Simulation summary

Q: What does DFT (PBEsol) give for YScIn2Al2N6 (P3m1) (2 + 2 superlattice) (remark: doubtful: the cell may not be fully relaxed)?
A: The electron effective mass m* is 0.63 m₀.

Q: What does DFT (r2SCAN) give for monoclinic ordered Cd0.25Mg0.75S (#8)?
A: The mass density is 2.796 g/cc, the average nearest-neighbor distance ⟨dNN⟩ is 2.458 Å, the lattice parameter along the a axis is 14.84 Å, the lattice parameter b is 4.057 Å, the unit-cell parameter c is 7.017 Å and the conventional-cell β is 118.2 degrees.

Task: estimate the revPBE+D3(BJ) result for an atomically thin sheet of Bi2S3 (2L, θ = 0°, S aligned over a deeper S atom).
Answer: valence band maximum below the vacuum level 5.95 eV

Q: What does optB88-vdW give for trigonal BiSnNi2 (#164) ((2,2) superlattice)?
A: The V/N is 18.7 A^3/atom.